Calculated properties

Formula	Space group	Case	Method	Remark	Result	measured
trigonal Se	-	(0001) plane strained biaxially by -2%	PBE+D3(BJ)	-	strain component in the direction normal to (0001) 1.161 %	-
GaIn5PAs5	P3m1	-	DFT-PBEsol	-	average volume per atom 26.9 Å3/atom	-
CaPd2ZrSn2	R3m	-	SevenNet-l3i5 (machine-learned potential)	-	enthalpy of formation -0.77 eV per atom	-
InPdAu2	Pmmm	-	PET-OMat-S (machine-learned potential)	-	enthalpy of formation -0.29 eV per atom	-
ordered Si0.5Ge0.5	I-4m2	(001) plane strained biaxially by -1.6%	HSE06@PBE	-	theoretical band gap 0.89 eV	Si0.5Ge0.5 (alloy, amorphous): optical gap 1.43 eV (film, hydrogenated a-Si,Ge:H, about 50 at.% Ge, magnetron sputtered, Tauc plot)
Al5Zn3	P2/m	in the Cd3Al5 lattice	DFT-PBEsol	doubtful	mean density of states in a window of roughly ±0.2 eV centred on EF 0.401 states/eV per atom	-
Sn2InCuO6	Pmm2	[001] axis strained uniaxially by +1.2%	DFT-PBEsol	-	maximum first-shell Sn–neighbour separation r_max 2.104 Å; average lateral strain -0.184 %	-
TiGeSi2N4O2	P1	[010] axis strained uniaxially by +2%	PET-OMAD-S (machine-learned potential)	-	E_strained − E_unstrained 2.515 meV atom⁻¹; uniaxial stress (+ tensile, − compressive) 3.046 GPa	-
BaMgSTe	R3m	-	optB86b-vdW	-	theoretical band gap 1.74 eV	-
ordered Sn0.5Ge0.5Se	-	two-dimensional crystal	MACE-MPA-0 (machine-learned potential)	-	min. optical phonon freq. at Γ (imag. as negative) 55.43 1/cm	-
Nb2CN	P4/mmm	[001]–[110] shear strain: +4.5%	DFT-PBEsol	-	theoretical band gap 0.00 eV	-
LiZn	Fd-3m	-	PET-OMat-S (machine-learned potential)	-	polycrystalline longitudinal sound velocity 4.180 km/s; vt (polycrystal) 2.393 km/s; ΘD (elastic) 324.0 K	-